Simulation summary

Crystal, Space group, System, Functional, Calculated band gap [eV]
C6H5N3OS, "P21, No. 4", -, HSE06+D3(BJ), 3.52
CdHgSe2, "P4/mmm, No. 123", at p = 1.5 GPa, TM, 0.00
Mn5Ru, "P-62m, No. 189", -, LDA (VWN), 0.00
1T-Se2V, -, at p = 0.5 GPa, HSE06+D3(BJ), 0.00